DFT results

1. 1T-palladium ditelluride(10-10) slab, 10.6 Å thick: GGA-PBE (remark: doubtful) near-Fermi-level density of states (DOS, window half-width ≈ 0.2 eV) 0.324 states/eV per atom
2. BiBaLi(11-20) slab in P-6m2, #187, 12.1 Å thick: r²SCAN electron affinity (EA) 2.67 eV